Task: estimate the PBEsol ΔSCF on r²SCAN+rVV10 geometries result for a C atom (bonded to 2 F, and to 2 Mo of the surface) of intact adsorbed CF2 on p(2×1)-O/Mo(110) (0.5 ML, threefold hollow) (coverage 0.89 per nm²) (remark: its lab check passed, but had no case like this).
Answer: core-level C 1s binding energy (from the Fermi level, calibrated to one measured line) 286.23 eV

Task: estimate the HSE06 ΔSCF on r²SCAN+rVV10 geometries result for a C atom (bonded to O and Cr, and to O of the surface) of intact adsorbed Cr(CO)6 on hydroxylated monoclinic HfO2(-111), with 2.3 terminal OH and 2.3 bridging OH per nm² (coverage 0.76 per nm²) (remark: its lab check passed, but had no case like this; a bond of the surface opens; less sure, as electrons probably drifted into a level that the hole pulls down).
Answer: core-level C 1s binding energy (from the vacuum level of the adsorbate-free surface, calibrated to one measured line) 292.62 eV

Task: estimate the HSE06 ΔSCF on r²SCAN+rVV10 geometries result for a C atom (in C4H10GaO3; bonded to 2 H, O and C) of the adsorbed product of the step O-GaEt2* + O3 → O-GaEt(CH2CH2-OOOH)* (earlier: GaEt3 binds at O-H and loses Et as C2H6) on (101)-oriented α-cristobalite SiO2 with a single-silanol surface concentration of 4.9 × 10¹⁴ cm⁻² (coverage 0.61 per nm²) (remark: its lab check passed, but had no case like this; the product may have lower forms).
Answer: core-level C 1s binding energy (from the vacuum level of the adsorbate-free surface, calibrated to one measured line) 291.74 eV

Q: What does r²SCAN ΔSCF on r²SCAN+rVV10 geometries give for a C atom (in C2H5Zn; bonded to 2 H, C and Zn) of the adsorbed product of the step O-H* + ZnEt2 → O-ZnEt* + C2H6 on β-Si3N4(0001) surface with 6.0 OH and 6.0 NH groups per nm² (coverage 0.67 per nm²) (remark: its lab check passed, but had no case like this; the surface is metastable, as it has a lower form; the product may have lower forms)?
A: The core-level C 1s binding energy (from the vacuum level of the adsorbate-free surface, calibrated to one measured line) is 289.66 eV.

Task: estimate the PBEsol ΔSCF on r²SCAN+rVV10 geometries result for a C atom (bonded to O and W; one of 6 alike) of intact adsorbed W(CO)6 on hydroxylated monoclinic ZrO2(-111), with 4.5 bridging OH per nm² (coverage 0.75 per nm²) (remark: its lab check passed, but had no case like this; less sure, as electrons probably drifted into a level that the hole pulls down).
Answer: core-level C 1s binding energy (from the vacuum level of the adsorbate-free surface, calibrated to one measured line) 292.70 eV

Q: What does HSE06 ΔSCF on r²SCAN+rVV10 geometries give for a C atom (bonded to H, 2 C and Hf; one of 5 alike) of intact adsorbed HfCp(NMe2)3 on bare bixbyite In2O3(111) (coverage 0.56 per nm²) (remark: its lab check passed, but had no case like this; at best metastable, as a reacted form is lower)?
A: The core-level C 1s binding energy (from the vacuum level of the adsorbate-free surface, calibrated to one measured line) is 290.04 eV.

Q: What does PBEsol ΔSCF on r²SCAN+rVV10 geometries give for a C atom (in C2H6Ga; bonded to 3 H and Ga; one of 2 alike) of the adsorbed product of the step O-H* + GaMe3 → O-GaMe2* + CH4 on hydroxylated (001) surface of anatase TiO2 with 4.7 terminal OH groups per nm² (coverage 0.78 per nm²) (remark: its lab check passed, but had no case like this; the real surface's full reconstruction is left out; the product may have lower forms)?
A: The core-level C 1s binding energy (from the vacuum level of the adsorbate-free surface, calibrated to one measured line) is 288.72 eV.

Task: estimate the HSE06 ΔSCF on r²SCAN+rVV10 geometries result for a C atom (bonded to 2 H and C, and to Ga of the surface) of intact adsorbed C2H4 on pristine GaN(10-10) (coverage 1.01 per nm²) (remark: its lab check passed, but had no case like this).
Answer: core-level C 1s binding energy (from the vacuum level of the adsorbate-free surface, calibrated to one measured line) 288.45 eV

Q: What does RPBE ΔSCF on r²SCAN+rVV10 geometries give for a C atom (in C2H5; bonded to 2 H and C, and to Pt of the surface; one of 2 alike) of reacted GaEt3 (split into C2H5Ga (on Pt) and 2 × C2H5 (on Pt)) on adsorbate-free Pt (111) facet (coverage 0.94 per nm²) (remark: its lab check passed, but had no case like this; other products may be lower)?
A: The core-level C 1s binding energy (from the Fermi level, calibrated to one measured line) is 283.33 eV.

Task: estimate the PBEsol ΔSCF on r²SCAN+rVV10 geometries result for a C atom (bonded to 2 O and C, and to Ta of the surface) of intact adsorbed CF3COOH on TaN(100) (cubic, clean, distorted) (coverage 0.65 per nm²) (remark: its lab check passed, but had no case like this; the thin slab distorts; the surface is metastable, as it has a lower form; the slab is probably too thin, so it may be 0.4 eV off).
Answer: core-level C 1s binding energy (from the Fermi level, calibrated to one measured line) 286.89 eV

Task: estimate the r²SCAN ΔSCF on r²SCAN+rVV10 geometries result for a C atom (in C6H7; bonded to 3 C, and to Al of the surface) of reacted Pt(MeCp)Me3 (split into C3H9Pt (on Al) and C6H7 (on Al)) on adsorbate-free Al (111) facet (coverage 0.91 per nm²) (remark: its lab check passed, but had no case like this; other products may be lower; a charge-transfer final state, so the main line may lie higher).
Answer: core-level C 1s binding energy (from the Fermi level, calibrated to one measured line) 285.14 eV

Q: What does r²SCAN ΔSCF on r²SCAN+rVV10 geometries give for a C atom (in C13H17HfO; bonded to H, 2 C and Hf; one of 8 alike) of reacted Hf(MeCp)2Me(OMe) (split into C13H17HfO (on O) and CH3 (on Ru)) on Ru(0001)-(2×2) with 0.25 ML of O in hcp sites (coverage 0.57 per nm²) (remark: its lab check passed, but had no case like this; other products may be lower; a charge-transfer final state, so the main line may lie higher)?
A: The core-level C 1s binding energy (from the Fermi level, calibrated to one measured line) is 284.60 eV.